Computed values

Q: What does PBEsol give for Y3Sc2GaN6 in P3m1 (remark: doubtful: the gap is so narrow that the bands may be inverted)?
A: The direction-averaged hole mass m<sub>h</sub> (harmonic mean) is 0.540 m0.

Q: What does PBE give for the scandium indium aluminum oxide ScIn<sub>2</sub>AlO<sub>6</sub> in R3, no. 146 (uniaxial strain ε = +2% along [0001]) (remark: doubtful)?
A: The direction-averaged hole mass m<sub>h</sub> (harmonic mean) is 2.066 m0.

Task: estimate the PBE result for Ba2LaNbO6 in C2/m (+1% biaxial strain in the (100) plane) (remark: doubtful).
Answer: direction-averaged hole mass m<sub>h</sub> (harmonic mean) 2.117 m0

Q: What does PBE+D3(BJ) give for α-LiH2N in I-4?
A: The direction-averaged hole mass m<sub>h</sub> (harmonic mean) is 4.180 m0.

Task: estimate the PBEsol result for rhombohedral TiBaO<sub>3</sub> (remark: doubtful).
Answer: direction-averaged hole mass m<sub>h</sub> (harmonic mean) 1.146 m0

Task: estimate the PBE result for Li2TaNbO6 in P4/m (remark: doubtful).
Answer: direction-averaged hole mass m<sub>h</sub> (harmonic mean) 1.802 m0

Q: What does PBEsol give for KBiZrTiO6 in Cm?
A: The direction-averaged hole mass m<sub>h</sub> (harmonic mean) is 0.962 m0.

Task: estimate the RPBE result for the barium strontium titanium oxide BaSrTi<sub>2</sub>O<sub>6</sub> in P4/mmm, no. 123 (uniaxial strain ε = +2.4% along [100]).
Answer: direction-averaged hole mass m<sub>h</sub> (harmonic mean) 1.239 m0, total energy per atom referenced to zero strain 6.019 meV atom⁻¹ and stress along the uniaxial loading direction (positive for tension) 6.089 GPa

Task: estimate the mBJ result for InAlO3 in Cm.
Answer: direction-averaged hole mass m<sub>h</sub> (harmonic mean) 3.323 m0

Task: estimate the PBEsol result for ordered CsCl<sub>0.6</sub>Br<sub>0.4</sub> in Cmmm, no. 65 (uniaxial strain ε = -1% along [010]).
Answer: direction-averaged hole mass m<sub>h</sub> (harmonic mean) 1.237 m0, total energy per atom referenced to zero strain 0.318 meV atom⁻¹ and stress along the uniaxial loading direction (positive for tension) -0.248 GPa

Q: What does PBE+D3(BJ) give for As<sub>2</sub>SeTe<sub>2</sub> in R-3m, no. 166 (remark: doubtful: the gap is so narrow that the bands may be inverted)?
A: The direction-averaged hole mass m<sub>h</sub> (harmonic mean) is 0.096 m0.

Q: What does PBEsol give for ZnMgSi<sub>2</sub>N<sub>4</sub> in Pc, no. 7 (P = 20 GPa)?
A: The direction-averaged hole mass m<sub>h</sub> (harmonic mean) is 1.095 m0.

Task: estimate the GLLB-SC result for KCs3BrICl2 in P4/mmm (remark: doubtful).
Answer: direction-averaged hole mass m<sub>h</sub> (harmonic mean) 1.094 m0

Q: What does PBE give for Ti<sub>3</sub>GeO<sub>8</sub> in Cmmm, no. 65 (under biaxial strain of +1.2% in the (010) plane)?
A: The direction-averaged hole mass m<sub>h</sub> (harmonic mean) is 2.111 m0, the total energy per atom referenced to zero strain is 5.013 meV atom⁻¹ and the average in-plane stress (tensile positive) is 6.382 GPa.

Q: What does r2SCAN give for the zinc cadmium selenide Zn<sub>2</sub>CdSe<sub>3</sub> in Cmc2<sub>1</sub>, no. 36 (lattice parameters set to Zn<sub>2</sub>CdS<sub>3</sub> values)?
A: The direction-averaged hole mass m<sub>h</sub> (harmonic mean) is 0.341 m0.

Task: estimate the r2SCAN result for the molybdenum oxide MoO<sub>3</sub> in Pna2<sub>1</sub>, no. 33 (applied [001]–[010] shear of +1.5%) (remark: doubtful).
Answer: direction-averaged hole mass m<sub>h</sub> (harmonic mean) 3.354 m0